Crystal	Symmetry	Functional	Result	experimental value
cubic Laves phase YAl2	-	PET-OMat-S (machine-learned potential)	shear modulus (Hill average) 61.52 GPa; Young's modulus (Hill average) 145.0 GPa; elastic constant C11 163.8 GPa; elastic constant C12 30.89 GPa; elastic constant C44 58.43 GPa	C11 171 GPa
Zn6S2Se3Te	P3m1	Stillinger-Weber (force field)	shear modulus (Hill average) 34.74 GPa; Young's modulus (Hill average) 91.81 GPa; elastic constant C11 144.8 GPa; elastic constant C12 70.30 GPa; elastic constant C13 55.17 GPa; elastic constant C33 125.8 GPa	-
CdCuAl4O8	F-43m	MACE-MPA-0 (machine-learned potential)	shear modulus (Hill average) 67.61 GPa; Young's modulus (Hill average) 178.8 GPa; elastic constant C11 219.8 GPa; elastic constant C12 141.9 GPa; elastic constant C44 97.76 GPa; Poisson's ratio (Hill average) 0.322	-
Ba3SiO	Pm-3m	SevenNet-0 (machine-learned potential)	shear modulus (Hill average) 15.21 GPa; Young's modulus (Hill average) 40.61 GPa; elastic constant C11 66.13 GPa; elastic constant C12 28.63 GPa; elastic constant C44 13.21 GPa; Poisson's ratio (Hill average) 0.335	-